DFT results

- RuF* + * → Ru* + F* on Ru(0001), with * a surface site: optB88-vdW//rev-vdW-DF2 (remark: the same calculation in rev-vdW-DF2 missed its lab check) activation energy (Ea) relative to the adsorbed reactant state 1.09 eV